Calculated properties

Hf2TiSnS4Se4 (space group C2/m); r²SCAN+D3(BJ); average distance between Ti and its 6 nearest neighbours: 2.543 Å; average distance between Sn and its 6 nearest neighbours: 2.647 Å
ordered Hf₀.₆₂₅Ti₀.₃₇₅C (space group C2/m); r2SCAN; average distance between Ti and its 6 nearest neighbours: 2.296 Å; average distance between Hf and its 6 nearest neighbours: 2.322 Å
HfZrTi2S8 (space group P2/m); r²SCAN+D3(BJ); average distance between Ti and its 6 nearest neighbours: 2.442 Å
Ta4TiVO12 (space group Cm); r2SCAN; average distance between Ti and its 6 nearest neighbours: 2.070 Å; average distance between V and its 6 nearest neighbours: 2.081 Å
Ge2 O8 Si1 Ti1 (space group Pmmm); HSE06; average distance between Ti and its 6 nearest neighbours: 1.926 Å
Cu4 Hf2 Si4 Ti1 (space group Immm); r2SCAN; average distance between Ti and its 6 nearest neighbours: 2.715 Å